First-principles data

wz-AlN:Li,P with 16.7% Li and 16.7% P as percentages of all cation sites, stress-free, one quasi-random Al32Li8P8N48 cell; r2SCAN+rVV10; mean Z*$_{⊥}$(Al), perpendicular to c 2.62 e; average Born effective charge of Al, ∥ c 2.77 e; mean Z*$_{⊥}$(Li), perpendicular to c 0.92 e; average Born effective charge of Li, ∥ c 0.99 e; mean Z*$_{⊥}$(P), perpendicular to c 3.52 e; average Born effective charge of P, ∥ c 3.49 e